DFT results

1. LiLa2NiO6 (R-3): r²SCAN density 6.58 g/cm³, cohesive energy 5.61 eV/atom, states at Fermi level 0.587 per eV per atom
2. trigonal Mg2Mo2C (P-3m1): r2SCAN-L density 5.32 g/cm³
3. cubic NaTlCu12Al16Th2O48 (Fm-3): r²SCAN density 6.05 g/cm³, energy above competing phases 21 meV/atom, cohesive energy 5.44 eV/atom
4. orthorhombic TiPbB (Cmmm): r²SCAN density 8.65 g/cm³, cohesive energy 5.04 eV/atom, states at Fermi level 0.343 per eV per atom
5. trigonal GaMo3Se3 (P-3): r²SCAN density 6.53 g/cm³, energy above competing phases 114 meV/atom, cohesive energy 4.35 eV/atom, states at Fermi level 0.01 per eV per atom
6. Ca2Al2SiO7 (P212121): r²SCAN density 3.06 g/cm³, energy above competing phases 2 meV/atom, cohesive energy 6.31 eV/atom; vs experimental value: Ca2Al2SiO7 (P-421m): density = 3.039 g/cm³ (298 K)
7. rhombohedral lithium monoboride (LiB) (R-3m): r2SCAN+D4 density 1.35 g/cm³, energy above competing phases 48 meV/atom, states at Fermi level 0.14 per eV per atom
8. tetragonal CsB3H (I4/mmm): r2SCAN+rVV10 density 3.75 g/cm³, energy above competing phases -118 meV/atom, cohesive energy 4.70 eV/atom
9. V15IrB16 (Pmm2): r²SCAN density 6.49 g/cm³, energy above competing phases 30 meV/atom, cohesive energy 6.37 eV/atom, states at Fermi level 0.39 per eV per atom
10. hexagonal Rb2Y3BO4N2 (P63/mmc): r²SCAN density 4.65 g/cm³, energy above competing phases 36 meV/atom, cohesive energy 5.91 eV/atom
11. Hf3Ir2CuInSb2 (Imm2): GGA-PBEsol density 12.26 g/cm³, energy above competing phases 43 meV/atom
12. Mg12Zn3MoTe16 (I-42m): r2SCAN+rVV10 density 4.22 g/cm³, energy above competing phases 98 meV/atom, cohesive energy 3.07 eV/atom
13. trigonal Ge3Se2S (P3m1): r2SCAN+rVV10 density 5.11 g/cm³, energy above competing phases 73 meV/atom, cohesive energy 3.63 eV/atom
14. La2ThTa2N6 (I4/mmm): r²SCAN density 9.65 g/cm³, energy above competing phases -15 meV/atom, cohesive energy 6.98 eV/atom, states at Fermi level 0.32 per eV per atom
15. monoclinic Na3Dy4Cu24PdO32 (Cm): r2SCAN+U density 6.88 g/cm³, energy above competing phases 57 meV/atom
16. orthorhombic KScGeO4 (Pnma): r2SCAN+rVV10 density 3.39 g/cm³, energy above competing phases 77 meV/atom, cohesive energy 5.52 eV/atom
17. monoclinic Ag3Co3PtO8 (P2/m), spin polarization neglected: r2SCAN+U+rVV10 density 8.22 g/cm³
18. Bi3AsTe3 (P21/m): r2SCAN+rVV10 density 7.70 g/cm³, energy above competing phases 73 meV/atom, cohesive energy 2.73 eV/atom
19. tetragonal Mg5Tl2In12Si5As4P20 (I-42m): r²SCAN density 4.25 g/cm³, energy above competing phases 27 meV/atom, cohesive energy 3.39 eV/atom
20. rhombohedral TiNbN2 (R-3m): r²SCAN density 6.94 g/cm³, energy above competing phases 99 meV/atom, cohesive energy 6.71 eV/atom, states at Fermi level 0.41 per eV per atom
21. cubic PdSiTe (P213): r²SCAN density 7.22 g/cm³, energy above competing phases 150 meV/atom, cohesive energy 3.93 eV/atom, states at Fermi level 0.14 per eV per atom
22. Sc4Ir7As6 (Im-3m): r²SCAN density 12.00 g/cm³, energy above competing phases 40 meV/atom, cohesive energy 5.74 eV/atom, states at Fermi level 0.33 per eV per atom
23. Li3YN2 (Ia-3): r²SCAN density 3.21 g/cm³, energy above competing phases 10 meV/atom, cohesive energy 4.01 eV/atom
24. tetragonal TiPt5Si (I4/mmm): r²SCAN density 16.39 g/cm³, energy above competing phases 27 meV/atom, cohesive energy 6.27 eV/atom, states at Fermi level 0.21 per eV per atom
25. hexagonal ScGaO3 (P63cm): r²SCAN density 4.97 g/cm³, cohesive energy 6.05 eV/atom
26. monoclinic MnSi2O6 (C2/c): r²SCAN density 3.53 g/cm³, energy above competing phases 93 meV/atom, cohesive energy 5.86 eV/atom
27. triclinic Bi3VMoSiO12 (P1): r²SCAN density 6.86 g/cm³, cohesive energy 5.14 eV/atom
28. tetragonal Tb15P14 (I4/m): r²SCAN density 6.80 g/cm³, energy above competing phases -6 meV/atom, states at Fermi level 0.18 per eV per atom
29. orthorhombic W4SiB4 (Immm): r²SCAN density 14.14 g/cm³, energy above competing phases 125 meV/atom, cohesive energy 7.05 eV/atom, states at Fermi level 0.26 per eV per atom
30. tetragonal Ge5Te2S8 (I-4): r²SCAN density 3.60 g/cm³, energy above competing phases 30 meV/atom, cohesive energy 3.47 eV/atom
31. orthorhombic AgTi2O5 (Cmcm): r²SCAN density 4.78 g/cm³, energy above competing phases 101 meV/atom, cohesive energy 5.74 eV/atom
32. tetragonal Nb9O21(AsO4) (I-4): r²SCAN density 4.59 g/cm³, energy above competing phases -12 meV/atom, cohesive energy 6.51 eV/atom